Formula, Space group, System, Functional, Remark, Result
hexagonal La2O3, -, (H_i + Sr_La) complex, hybrid DFT (HSE06), the host may rearrange around Sr_La–H_i(+1), (0/+) defect level above the top of the valence band 0.60 eV; (0/+) defect level below the bottom of the conduction band 4.70 eV
(100) monoclinic C4H4CdN4O6 surface, P21/c, "top layer a half-occupied layer of O, then N, O, O, O, H, H, a half-occupied layer of O and H, from the bulk band edges", hybrid DFT (HSE06), -, CBM depth below vacuum 4.37 eV
(001) monoclinic SbPO4 surface, P21/m, "top layer Sb, then 2 O, from the bulk band edges", hybrid DFT (HSE06), -, ionisation energy 6.88 eV
hexagonal CaCuP, P63/mmc, O_P defect, r²SCAN with HSE06 band edges, -, number of singly occupied orbitals in the 0 charge state 1; number of singly occupied orbitals in the -1 charge state 0.00